Calculations on GeGaBiSe in P3m1 with HSE06+D3 yield a calculated band gap of 0.60 eV.